| Compound | System | Functional | Remark | BE(Ga 2p3/2) relative to E_vac of the surface prior to adsorption (single-line experimental calibration) [eV] |
|---|---|---|---|---|
| bare (010)-oriented β-Ga₂O₃ surface | surface Ga atom (bonded to 3 O, and to Cl of the adsorbate; 0.2 Å below the adsorbate-free surface's top heavy atom) beside reacted HCl (split into Cl (on Ga) and H (on O)), θ = 0.73 nm⁻² | r²SCAN ΔSCF on r²SCAN+rVV10 geometries | its lab check passed, but had no case like this; the surface is metastable, as it has a lower form; its calibration, in a metal, may not carry over; other products may be lower | 1123.11 |